GGA-PBEsol run on otherwise hydrogen-terminated Si(110) surface, band of the twist of SiH2 bonded to Cl and Si (one mode per cell) at the reacting site after the step SiH2Cl2(g) → SiH2Cl* + Cl* (at two bonded surface atoms (bare Si and bare Si)), 1.3 nm² surface cell (remark: not checked against measurements; the product may have lower forms; rough, from few k-points) finished: I_IR per cell (in-plane, x + y) = 58 km/mol
r2SCAN meta-GGA run on substitutional C on Si sites at the MoSi2(110)/TiN(111) interface (tetragonal MoSi2, Ti-terminated TiN), solute replacing the most open Si atom, one per 0.71 nm², 4:9 surface-cell coincidence, 0.1° rotation, strain on TiN 0.9% and 0.6% (remark: not checked against measurements; an idealized interface, with no sites tried inside the TiN; the solute relaxes over 1 Å off that site) finished: ΔE_seg from a substitutional site in bulk MoSi2 (negative = attractive) = -1.44 eV